* Mg2Cd2ZnHgTe6 (C2): DFT-LDA mean electron mass 0.08 electron masses